CdS (10-10) surface (P63/mmc, #194), 9.9 Å thick layer | DFT-PBE | ionization energy 5.69 eV; vs experiment: CdS (P63mc): ionisation energy = 7.21 eV
1T-PtSe2, 2D sheet, 1-layer | DFT (LDA) | ionization energy 5.88 eV
CdHgBe2S4 (11-20) surface (P3m1, #156), 7.5 Å thick layer | PBE0@PBE | ionization energy 6.83 eV
GeHfO4 (010) surface (P21/m, #11), 3.9 Å thick layer | HSE06@PBE | ionization energy 9.03 eV
rock-salt AgCl (Fm-3m), (001) surface, 11.2 Å film | DFT-r2SCAN | ionization energy 5.83 eV; vs experiment: AgCl (Fm-3m): ionisation energy = 7.55 eV (UPS)
GeSc2SeTe3 (010) surface (Imm2, #44), 8.6 Å thick layer | DFT-r2SCAN | ionization energy 4.40 eV
GeSnO4 (001) surface (P21/c, #14), 5.1 Å thick layer | HSE06@PBE | ionization energy 8.77 eV
Sc2Se3 (Pnma), (010) surface, 3.8 Å film | DFT-PBE | ionization energy 6.25 eV
SnPtSe4 (C2/m, #12), 2D sheet, N = 2 layers | HSEsol | ionization energy 6.01 eV
Mg3ZnO4 (100) surface (I4/mmm, #139), 6.4 Å thick layer | DFT-PBE | ionization energy 4.83 eV
CdI2-type HfS2, 2D sheet, N = 3 layers | DFT-r2SCAN | ionization energy 6.69 eV
hexagonal diamond (C), (0001) facet, 12.5 Å thick hydrogen-passivated film | PBE+D3 | ionization energy 3.07 eV